First-principles data

Task: estimate the DFT-PBEsol result for the band of the Si-O stretch of OH bonded to Si (mixed with the motion of the slab's own bonds; one mode per cell) at the reacting site before the step O-SiH2I* + H2O → O-SiH2(OH)* + HI (earlier: SiH2I2 binds at O-H and loses I as HI) on hydroxylated (101) face of α-cristobalite SiO2 with 4.9 OH nm⁻² present as single silanols (1.6 nm² cell) (remark: not checked against measurements; rough, from few k-points).
Answer: in-plane infrared intensity Ix + Iy per cell 7.8 km/mol

Task: estimate the DFT-PBEsol result for the band of the symmetric Si-H stretch of SiH3 bonded to Si (one mode per cell) at the reacting site after the step SiH4(g) → SiH3* + H* (at two neighbouring top atoms (bare Si and bare Si)) on otherwise H-covered Si(111) (1.2 nm² cell) (remark: not checked against measurements; the product may have lower forms; rough, from few k-points).
Answer: in-plane infrared intensity Ix + Iy per cell 0.4 km/mol

Q: What does rev-vdW-DF2 give for the band of the rock of NH2 bonded to Si (one mode per cell) at the reacting site after the step N-H* + SiMe2(NMe2)2 → N-SiMe(NMe2)2* + CH4 on β-Si3N4(0001) covered with NH2 (6.0 nm⁻²) and NH (6.0 nm⁻²) (1.5 nm² cell) (remark: not checked against measurements; the product may have lower forms)?
A: The integrated IR absorption intensity per cell, polarised along the surface normal is 3.2 km/mol.